r2SCAN+rVV10 run on α-cristobalite SiO2(101) with 4.9 single silanols per nm², band of the symmetric C-H stretch of CH3 bonded to Si (3 modes per cell) at the reacting site before the step O-SiMe3* + [AlMe2(OiPr)]2 → O-Al2Me3(OiPr)2* + SiMe4 (earlier: SiMe3(NMe2) binds at O-H and loses NMe2 as HNMe2), 1.6 nm² cell finished: avg. bond length (stretching bonds) = 1.095 Å, longitudinal Cartesian force constant between the bonded atoms = 30.0 eV/Å²